Simulation summary

We ran DFT (r2SCAN) on ordered Sn0.3Ge0.3Si0.4 (space group R3m, rhombohedral) and found that its density of states within about 0.2 eV of the Fermi level is 0.030 states/eV per atom. We ran DFT (PBEsol) on SmLiS2 (space group R-3m, rhombohedral) (+3.38% [0001]/[11-20] shear strain) and found that its lowest optical phonon at the zone centre (negative if imaginary) is 140.9 cm⁻¹. We ran DFT (PBEsol) on AgPt5 (space group P4/mmm, tetragonal) and found that its lowest optical phonon at the zone centre (negative if imaginary) is 47.61 cm⁻¹. We ran hybrid DFT (HSE06) on CuLuO2 (space group R-3m, rhombohedral) and found that its formation energy is -2.53 eV/atom.